{"compound": "Ta3VO10", "space_group": "Pm", "system": "+1.5% biaxial strain in the (100) plane", "method": "PET-MAD-S 1.6 (machine-learned potential)", "strain energy [meV/atom]": 7.383, "⟨σ_∥⟩ (tension positive) [GPa]": 5.813}
{"compound": "IrNiGe2", "space_group": "Pmn2_1", "method": "PET-OMat-S (machine-learned potential)", "Hill shear modulus [GPa]": 62.63, "VRH Young's modulus [GPa]": 164.2}
{"compound": "RbNiPbF7", "space_group": "Cmcm", "method": "PBE+U", "unit-cell edge length a [Å]": 6.605, "lattice parameter b [Å]": 11.56, "c lattice constant [Å]": 8.264}
{"compound": "Pb2HfSnO6", "space_group": "Amm2", "method": "DFT (PBEsol)", "formation energy per atom [eV/atom]": -2.08}
{"compound": "TiVFe2", "space_group": "P4/mmm", "system": "-1% biaxial strain in the (001) plane", "method": "DFT (PBEsol)", "V/N [Å³ per atom]": 11.8}
{"compound": "BiIn3O6", "space_group": "R3", "system": "-1.2% biaxial strain in the (11-20) plane", "method": "DFT (PBE)", "remark": "doubtful", "reciprocal of the direction-averaged inverse hole effective mass [m₀]": 2.429}
{"compound": "Ba2OsAlS6", "space_group": "Fm-3m", "method": "DFT (PBEsol)", "V/N [Å³ per atom]": 20.9}
{"compound": "vanadium nitride (VN)", "space_group": "F-43m", "method": "DFT (PBE)", "formation energy per atom [eV/atom]": -0.78, "experiment": "VN (B1, Fm-3m): formation enthalpy = -217.3 kJ/mol"}